[r2SCAN] SrNi3Si2 in P63/mmc: Drude plasma energy ħΩ_p = 5.21 eV, root-mean-square Fermi velocity = 5.87 ×10⁵ m/s, electrical resistivity times electron MFP = 11.7 ×10⁻¹⁶ Ω m², minimum unscreened plasma frequency = 0.74 eV, largest intraband plasma frequency = 6.36 eV, ρ × λ (best axis) = 7.89 ×10⁻¹⁶ Ω m²